Computed values

underdense amorphous InGaZnO₄ of density 4.75 g/cm³, In atom (bonded to 5 O; 3.92 Å from the defect) at an O vacancy (charge 0; the missing O was bonded to 1 In, 2 Ga and 1 Zn; nearest metals Ga at 1.6 Å, In at 2.1 Å, Ga at 2.2 Å, Zn at 2.5 Å and Ga at 2.9 Å); HSE06 on r2SCAN geometries (remark: such values missed their lab check, which had only other elements; a learned potential made the glass); quadrupole coupling C_Q of ¹¹⁵In -195 MHz